Simulation summary

Compound  System  Theory  Remark  Energy relative to 2 perovskite CaZrO3 + 1 rock-salt CaO [meV per formula unit]
Ruddlesden–Popper (RP) compound Ca3Zr2O7  no external stress  HSE06 on r²SCAN+rVV10 geometries  not checked against measurements  177.1